{"formula": "ScFe4Sb12", "sg": "Im-3", "xc": "r2SCAN", "bulk modulus B [GPa]": 74}